{"compound": "NaAgIn2Se4", "space_group": "Pc", "system": "2 + 2 superlattice", "method": "r²SCAN", "volumetric mass density [g cm⁻³]": 4.805, "average nearest-neighbor distance [angstrom]": 2.629, "lattice parameter along the a axis [angstrom]": 7.312, "lattice constant b [angstrom]": 9.001, "c-axis lattice parameter [angstrom]": 7.338, "angle β between the conventional lattice vectors a and c [deg]": 104.5}